Calculated properties

* CaHf4N5 (I4/m), (310) surface: r2SCAN meta-GGA work function 1.7 eV
* Ag8Hg16In7NbSe32 (P1): r2SCAN+rVV10 volume 28 Å³/atom